We ran HSE on an O vacancy near the interface of amorphous SiO2 on amorphous InGaZnO4 (model 2) (4.4 Å into the amorphous SiO2 from interface 2, at a site bonded to 2 Si) (remark: one site in one model; this method missed its lab check) and found that its effective U for charge state +1 is -2.22 eV.